formula	symmetry	system	experiment	theory	remark	result
tetragonal strontium bismuth oxide Sr5Bi2O2	P4/mmm	-	-	r2SCAN+rVV10	-	volume 28.5 Å3/atom
triclinic barium tantalum niobium oxide Ba2Ta5Nb10O32	P-1	-	-	r2SCAN	-	formation enthalpy -2.96 eV per atom
monoclinic zinc vanadium oxide ZnVO3	Cc	-	-	r2SCAN	-	shear modulus G 82 GPa; E-modulus 210 GPa
1T-zirconium ditelluride	-	wavelength: 705, thickness: 10	-	r2SCAN+D4, for the best-conducting or the mean polarisation	-	threshold energy for interband transitions to give ε″ = 1 (most conductive or averaged polarisation) 0.65 eV
ZrTiRu2Rh2Al2	I-42d	-	-	r2SCAN	-	phonon MFP at 50% of cumulative κL at 300 K from the Boltzmann transport equation with r2SCAN 62.1 nm; four-phonon contribution to the total scattering rate of heat-carrying phonons at 300 K (BTE, r2SCAN) 2.0 %
ScSnSe3	P-31m	-	-	r2SCAN+rVV10	-	volume 27.0 Å3/atom
orthorhombic GeMnO4	Cmmm	temperature: 300	-	HSE06	without scattering by spins	κL along the highest-κL direction (BTE, HSE06, 300 K) 68.35 W m-1 K-1; average isotopically pure lattice thermal conductivity at 300 K (BTE, HSE06) 49.05 W m-1 K-1; HSE06 lattice thermal conductivity in the a direction at 300 K from the phonon BTE 41.03 W m-1 K-1; bb component of the lattice thermal conductivity tensor at 300 K (BTE with HSE06 force constants) 32.84 W m-1 K-1; c-axis κl at T = 300 K obtained by solving the BTE at the HSE06 level 68.35 W m-1 K-1
orthorhombic Fe-Pd compound Fe2Pd	Immm	-	-	r2SCAN	-	density of states at the Fermi energy 0.69 per eV per atom
tetragonal Ag2GeS4Sr	I-42m	-	-	r2SCAN	-	volume 22.5 Å3/atom
monoclinic calcium beryllium phosphide CaBeP2	P2_1/m	spin polarisation off	-	r2SCAN	-	ρ 2.65 g/cm3; cohesive energy of the solid 4.03 eV per atom
calcium oxide (CaO)	-	-	-	PBE0	-	net spin moment 0.00 Bohr magnetons per atom
rhombohedral C5N3Nb4Ti4	R-3m	spin-orbit: if heavy	-	anisotropic Eliashberg theory in r2SCAN	-	Tc (anisotropic Eliashberg, r2SCAN, any SOC correction included) 9.6 K
orthorhombic praseodymium bismuth hafnium oxide PrBiHf2O7	Ima2	-	-	HSE06	4f levels left out	theoretical energy band gap 4.65 eV
orthorhombic K-Au-Bi compound K2AuBi	Cmcm	temperature: 600, bands: hse06, carriers: electrons, doping: 19	-	strained cells' levels (r2SCAN, without spin-orbit coupling)	-	conduction-band deformation potential 1.0 eV
tetragonal zinc selenide Zn11Se10	P-4m2	-	-	HSE06	-	theoretical energy band gap 2.12 eV
orthorhombic thallium gallium oxide TlGaO2	Ima2	-	-	a fit to the RPA's screening (on r2SCAN's bands)	-	screening wave vector 1.30 Å⁻¹
27R-silicon carbide	-	-	SiC (hexagonal, P63mc): static permittivity = 9.66	r2SCAN	-	static k value 10.0
orthorhombic V-Mo-Tc compound V3Mo2Tc3	Pmmm	-	-	revTPSS	-	net spin moment 0.00 Bohr magnetons per atom
BeGeAs2	I-42d	-	-	HSE06	-	theoretical Eg^dir 1.69 eV; ρ 4.87 g/cm3; energy relative to competing phases -63 meV/atom
orthorhombic bismuth telluride Bi7Te	Pnnm	spin polarisation off	-	r2SCAN+rVV10	-	ρ 9.44 g/cm3; cohesive energy of the solid 2.57 eV per atom; density of states at the Fermi energy 0.15 per eV per atom
monoclinic BiHgMg2Na7O12Te	C2	-	-	r2SCAN	-	bulk modulus B 90 GPa
tetragonal thallium indium gallium telluride Tl2InGaTe4	I-42m	temperature: 600, bands: hse06, carriers: electrons, doping: 19	-	perturbation theory (r2SCAN)	-	ion-clamped dielectric constant passed to AMSET 11.4
orthorhombic ordered In0.75Ga0.25N	Pmn2_1	-	-	r2SCAN with the gap of HSE06, with independent particles	-	k_film(193 nm) 1.22; 193 nm refractive index (RI) of the film 2.31
orthorhombic Na-Ca-Pd compound Na7Ca2Pd	Cmcm	-	-	r2SCAN	-	net spin moment 0.00 Bohr magnetons per atom